| compound | space group | system | theory | E_vac − E_F [eV] |
|---|---|---|---|---|
| TiGeSi | Cmcm | (151) surface | DFT-r2SCAN | 4.47 |
| Pt2AcAs2(010) surface | Pnma, No. 62 | - | DFT-r2SCAN | 3.84 |
| ZnNi2Mg3La3(10-10) surface | P-62m, No. 189 | no spin | DFT-r2SCAN | 2.55 |
| AuPt4Fe5(110) surface | P4/m, No. 83 | - | DFT-r2SCAN | 4.48 |
| InHf2N(10-10) surface | P63/mmc, No. 194 | - | DFT-r2SCAN | 3.71 |
| PaV2Si2C | I4/mmm | (116) surface | DFT-r2SCAN | 4.30 |
| ZnPt2(105) surface | I4/mmm, No. 139 | - | DFT-r2SCAN | 5.24 |
| NbRaO3(11-22) surface | P63/mmc, No. 194 | - | r2SCAN+rVV10 | 2.74 |
| AlPt2Li(110) surface | Fm-3m, No. 225 | - | r2SCAN+rVV10 | 4.52 |
| Ti2FeAl3 | R-3m | (11-20) surface | DFT-r2SCAN | 4.31 |
| Ti2SbN | Cmcm | (010) surface | DFT-r2SCAN | 4.34 |
| Sn3La5C(11-20) surface | P63/mcm, No. 193 | - | DFT-r2SCAN | 3.78 |